We ran PBEsol on Sc₂Mg₂O₅ in P6₃/mmc ([1-100] axis strained uniaxially by -3%) and found that its computed band gap E_g is 2.78 eV.
We ran optB88-vdW on Zr₅Sb₄ in P6₃/mcm and found that its computed band gap E_g is 0.00 eV.
We ran HSE06+D3 on CO2 in Pnma (started as Pnma) and found that its computed band gap E_g is 8.37 eV.
We ran PBEsol on Ca6W2N6O in R-3 (at 3 GPa) and found that its computed band gap E_g is 1.12 eV.
When Zr₂In₂Se₃S₃ in Pm (under biaxial strain of +3% in the (001) plane) is calculated with HSE06, the computed band gap E_g is 0.00 eV.
We ran PBEsol on CaBi2NbO6 in R3 and found that its computed band gap E_g is 0.00 eV.
We ran r2SCAN on PbGa₃Co₄ in P4/mmm (with the lattice vectors of Co₄Ga₃Ge) and found that its computed band gap E_g is 0.00 eV.
We ran PBE0 on ZnHgMgS₃ in P3m1 and found that its computed band gap E_g is 2.52 eV.
We ran PBEsol on Ga₅FeTa in P4/mmm (-2.25% biaxial strain parallel to (001), zero out-of-plane strain) and found that its computed band gap E_g is 0.00 eV.
We ran B3PW91 on Cu₂LiNa₂FrP₂ in C2/m (at 2 gigapascals) (remark: doubtful) and found that its computed band gap E_g is 1.51 eV.
We ran HSE06 on SnU in R-3m (remark: doubtful: it relaxed to a cell whose proportions differ from the given one's by over 8%) and found that its computed band gap E_g is 0.00 eV.
We ran HSE06 on ZrHf₅C₂P₂ in Amm2 and found that its computed band gap E_g is 0.00 eV.